DFT results

1. Ag7Au5In2Sn2 (#121): revPBE calculated band gap 0.00 eV
2. W2S3Se (#156), vanadium substitutional on W (next to 6 S), biaxial ε∥ = +1% on (0001), doping level 1/8: r2SCAN+rVV10 substitutional energy -0.35 eV
3. Fe2Co3Ni3 (#115): LDA (VWN) density of electronic states g(E) within roughly 0.4 eV on either side of the Fermi level 0.980 states/eV per atom, spin polarization near the Fermi level -44.13 %, largest single-site spin moment (m_max) 2.710 Bohr magnetons
4. GaAl6 (#12), neutral missing Al atom (v_Al) (next to 12 Al), Al-rich limit, 35-atom supercell: MACE-MPA-0 (machine-learned potential) energy of formation 0.67 eV
5. TiSiC2 (#156), (11-20)-oriented surface, 8.1 Å thick film: RPBE conduction band minimum below the vacuum level 3.18 eV
6. Mo2TeS3 (#8), isolated sheet, 2-layer slab: r2SCAN+rVV10 (remark: doubtful) ionization energy 4.25 eV
7. Ga4As3Sb (Amm2), neutral H interstitial, 32-atom cell: DFT-PBEsol calculated energy of the lowest unoccupied state relative to the highest occupied state 0.000 eV
8. corundum-type In2O3 (R-3c), (0001) surface, 12.3 Å film: DFT-PBE ionization energy 6.28 eV [observed: In2O3 (Ia-3): ionisation energy 8.15 eV]
9. TaNbWSe2S4 (#8): PBE+D3(BJ) mean separation ⟨d⟩ between sulfur and its 3 closest neighbors 2.455 Å, mean separation ⟨d⟩ between selenium and its 3 closest neighbors 2.560 Å
10. WTi3O8 (#21): DFT-r2SCAN largest single-site spin moment (m_max) 0.618 Bohr magnetons
11. TaSiC2 (#186), (10-10)-oriented surface, 8.3 Å thick film: DFT-PBEsol density of electronic states g(E) within roughly 0.2 eV on either side of the Fermi level 0.206 states/eV per atom
12. SnSb2Te4 (#166), isolated sheet, 2-layer slab: DFT-PBEsol calculated direct gap Eg,dir 0.325 eV
13. Sb2SSeI2 (Pmc21): MACE-MPA-0+D3(BJ) (machine-learned potential) min. optical phonon freq. at Γ (imag. as negative) 23.49 cm⁻¹
14. Li4MgHg2Ge (#160), (11-20)-oriented surface, 9.1 Å thick film: vdW-DF work function Φ 3.18 eV
15. WC-type MoN (#187), (11-20)-oriented surface, 5.7 Å thick film: DFT (LDA) work function Φ 4.45 eV [observed: MoN (phase not stated): work function 5.33 eV (capacitor top electrode material)]
16. InGaAl2N4 (#156), (11-20)-oriented surface, 8.1 Å thick film: DFT-PBEsol ⟨dNN⟩ 1.893 Å, slab thickness d between the centres of the outermost atoms 7.089 Å, shortest interatomic contact 1.776 Å
17. D023 ZrAl3 (I4/mmm), (100) surface, 8.0 Å film: DFT-PBEsol ⟨dNN⟩ 2.815 Å, slab thickness d between the centres of the outermost atoms 6.272 Å, shortest interatomic contact 2.777 Å
18. Ba2ZrSnO6 (#87), neutral Cu in an interstitial position (Cu_i), 30-atom simulation cell, with respect to the elemental phases: DFT-PBE (remark: doubtful) energy of formation 4.75 eV
19. PbCdSe2 (#31): HSE06@PBE calculated band gap 1.10 eV
20. TiHfCN (#160), neutral missing C atom (v_C), 64-atom simulation cell, with respect to the elemental phases: DFT-r2SCAN (remark: doubtful) energy of formation 2.04 eV
21. Ga3Al2P2As3 (#44), (100)-oriented surface, 6.0 Å thick film: DFT-PBE conduction band minimum below the vacuum level 4.89 eV
22. CuAu7 (Fm-3m), neutral Au vacancy (next to 12 Au), 32-atom cell, Au-rich: PET-OMat-S (machine-learned potential) energy of formation 0.17 eV
23. V2NbN3 (#189): DFT-PBEsol density ρ 6.630 g cm⁻³, ⟨dNN⟩ 1.952 Å, a 4.985 Å, cell length c 5.513 Å, mean separation ⟨d⟩ between vanadium and its 3 closest neighbors 1.962 Å
24. NaAgBi2O6 (#146): SevenNet-l3i5 (machine-learned potential) Debye temperature derived from elastic moduli 202.2 K